Calculated properties

| compound | symmetry | method | real part of the dielectric function at 633 nm | Im(ε) at 633 nm |
|---|---|---|---|---|
| La$_{3}$YPd$_{12}$ | P4/mmm, #123 | DFT-r2SCAN | 23 | 17 |